| Crystal | Symmetry | Case | Functional | Remark | Result |
|---|---|---|---|---|---|
| Ta₂Ni₇ | C2/m | - | r²SCAN | - | reflectivity R(λ = 589 nm) 59.78 %; index of refraction n for 589 nm light 3.251; optical constant k at λ = 589 nm 3.776; index of refraction n for 193 nm light 1.052; optical constant k at λ = 193 nm 2.294 |
| HfMo₂Se₈ | P3̄m1 | - | rVV10 | - | enthalpy of formation -0.24 eV atom⁻¹ |
| Li₂RuBr₆ | R3̄ | - | rev-vdW-DF2 | - | maximum local spin moment 1.318 μB |
| Na₂InNiF₈ | P2/m | - | r²SCAN+rVV10 | doubtful | direction-averaged hole mass m_h (harmonic mean) 5.817 m_e |
| TaCo₅Al₄ | P4/mmm | - | PBEsol | - | cell volume per atom 11.7 Å³/atom |
| TbPtC₂ | Amm2 | -1% uniaxial strain along [100] | mBEEF | - | calculated E_g 0.00 eV |
| MgCu₂SiSSe₃ | P1 | P1 order with 50% unlike pairs | r²SCAN+D4 | - | direction-averaged hole mass m_h (harmonic mean) 0.500 m_e; relative energy taking the Cm atomic ordering with 67% unlike-species pairs as zero 15.73 meV atom⁻¹ |
| Pd₈Al | I4/mmm | - | EAM (force field) | - | bulk modulus B_0 172 GPa |